[r²SCAN+rVV10] triclinic Co5SiP2 (P1): volume = 11.0 Å³ per atom
[vdW-DF3-opt2] rhombohedral BiSb2Te4 (R-3m): volume = 32.7 Å³ per atom
[r²SCAN] MnAu (P4/mmm): volume = 16.4 Å³ per atom
[r²SCAN] rhombohedral Fe3RhSi4 (R3): volume = 11.5 Å³ per atom
[r²SCAN] cubic ordered Ta0.125Nb0.875Mn2Sn (F-43m): volume = 16.9 Å³ per atom
[r²SCAN] orthorhombic ordered Ge0.625Si0.375O2 (Cmmm): volume = 8.7 Å³ per atom
[r²SCAN+U] monoclinic ZnNi2ZrO5 (P2_1/c): volume = 10.7 Å³ per atom
[r²SCAN] tetragonal Ti7Mn8Sn5 (I4/m): volume = 16.7 Å³ per atom